Simulation summary

Crystal & Symmetry & Method & Result \\
\hline
rhombohedral ZnCuS$_{2}$ & R3m, rhombohedral & DFT (r2SCAN) & shear modulus 28.8 GPa; Young's modulus 77.4 GPa; Poisson ratio 0.35; density 4.36 g/cm³; hydrostatic bulk modulus 83.3 GPa; universal anisotropy index 1.1 \\
tetragonal FeMo$_{4}$V$_{5}$ & P4/mmm, tetragonal & DFT (r2SCAN) & resistivity times mean free path along worst axis 27.2 ×10⁻¹⁶ Ω m² \\
monoclinic Ga$_{2}$PdLa$_{8}$ & C2/m, monoclinic & DFT (r2SCAN) & field gradient Vzz (Pd) 4.38 ×10²¹ V/m²; field gradient's asymmetry (Pd) 0.65; quadrupole coupling size (Pd) 69.9 MHz; highest NQR line (Pd) 19.6 MHz; field gradient Vzz (Ga) -2.53 ×10²¹ V/m²; field gradient's asymmetry (Ga) 0.88 \\
C3H9N3O2 & P212121 & r2SCAN+rVV10 & hole mass (along a) 2.9 m_e; hole mass (along c) 10 m_e; hole mass (along b) 14 m_e \\
cubic RhMg$_{23}$Y$_{6}$ & Fm-3m, cubic & DFT (r2SCAN) & formation energy -0.14 eV/atom \\
monoclinic ScCuSrS$_{3}$ & C2/m, monoclinic & DFT (r2SCAN) & electrons per atom (filled shells, Cu 3d) 9.8; band centre from the valence band top (filled shells, Cu 3d) -1.77 eV; electrons per atom (filled shells, Sc 3d) 1.6; electrons per atom (filled shells, S 3p) 5.1; band centre from the valence band top (filled shells, S 3p) -3.35 eV \\
monoclinic Ag$_{6}$MgSc$_{2}$ & C2/m, monoclinic & DFT (r2SCAN) & quadrupole coupling size (Mg) 3.13 MHz; highest NQR line (Mg) 0.930 MHz \\
monoclinic BaCm$_{2}$Si$_{3}$O$_{10}$ & P2$_{1}$/m, monoclinic & DFT (r2SCAN) & field gradient Vzz (Ba) 7.91 ×10²¹ V/m²; field gradient's asymmetry (Ba) 0.09; quadrupole coupling size (Ba) 45.1 MHz; highest NQR line (Ba) 22.6 MHz \\
triclinic Ag$_{2}$VO$_{6}$As & P-1, triclinic & DFT (r2SCAN) & shear modulus 23.2 GPa; Young's modulus 62.1 GPa; Poisson ratio 0.34; density 5.56 g/cm³; hydrostatic bulk modulus 53.7 GPa; universal anisotropy index 2.4 \\
tetragonal Mg$_{4}$LaGe$_{2}$ & P4$_{2}$/mnm, tetragonal & DFT (r2SCAN) & formation energy -0.45 eV/atom \\
orthorhombic Ga$_{9}$Cu$_{2}$Ca$_{3}$ & Immm, orthorhombic & DFT (r2SCAN) & permittivity at 633 nm (ε1) -6.5; permittivity at 633 nm (ε2) 29 \\
monoclinic MnCaGe$_{2}$O$_{7}$ & C2, monoclinic & r2SCAN+U & volume 11.8 Å³/atom \\
monoclinic ZnBa$_{2}$GeN & P2$_{1}$/m, monoclinic & r2SCAN+rVV10 & resistivity times mean free path along worst axis 268 ×10⁻¹⁶ Ω m²; spin polarisation of current 9 % \\
HoCoIn$_{5}$ & P4/mmm, tetragonal & DFT (r2SCAN) & interband ε2 (0.5 eV) 38; interband ε2 (0.75 eV) 35; interband ε2 (1 eV) 29; interband ε2 (1.25 eV) 26; interband ε2 (1.5 eV) 26; interband ε2 (2 eV) 37 \\
tetragonal SnNi$_{2}$LaSb & P4/nmm, tetragonal & DFT (r2SCAN) & width of hyperbolic range 0.00 eV; mean interband ε2 from 800 to 2500 nm 28 \\
orthorhombic CuYTe$_{2}$ & Pnma, orthorhombic & r2SCAN+rVV10 & electron density of states mass 2.1 m_e; effective density of conduction states at 300 K 7.8e+19 per cm³; distance to the next conduction band 0.00 eV; hole mass 0.44 m_e; hole density of states mass 0.48 m_e; effective density of valence states at 300 K 8.4e+18 per cm³ \\
AgBiSe2 & Fdd2 & r2SCAN+rVV10 shifted to the HSE06 gap & refractive index at 589 nm (along a) 4.99; refractive index at 589 nm (along b) 5.30; refractive index at 589 nm (along c) 4.95 \\
triclinic C$_{16}$H$_{16}$O$_{6}$ & P-1, triclinic & r2SCAN+rVV10 shifted to the HSE06 gap & refractive index at long wavelengths 1.75; electronic permittivity 3.06; refractive index at 589 nm 1.81; birefringence at long wavelengths 0.408; birefringence at 589 nm 0.479; Abbe number 17 \\
monoclinic BaC$_{2}$O$_{4}$·2H$_{2}$O & P2$_{1}$/c, monoclinic & r2SCAN+rVV10 & hole mass (at 18° from a) 5.0 m_e; hole mass (at 18° from the normal to the ab plane) 17 m_e; hole mass (along b) 30 m_e \\
cubic HfAg$_{3}$RbS$_{4}$ & P-43m, cubic & r2SCAN+rVV10 & formation energy -0.87 eV/atom \\
tetragonal Al$_{4}$Co$_{5}$Mn & P4/mmm, tetragonal & DFT (r2SCAN) & interband ε2 (3 eV) 13; interband ε2 (5 eV) 9.9 \\
monoclinic Cu$_{2}$NiLa$_{8}$ & C2/m, monoclinic & DFT (r2SCAN) & electrons per atom (filled shells, Cu 3d) 9.6; band centre from the Fermi level (filled shells, Cu 3d) -3.21 eV \\
monoclinic Sb$_{2}$O$_{13}$Se$_{4}$ & Pc, monoclinic & DFT (r2SCAN) & electron effective mass 1.60 m_e \\
monoclinic IrNa$_{4}$SbO$_{6}$ & C2, monoclinic & DFT (r2SCAN) & volume 11.5 Å³/atom \\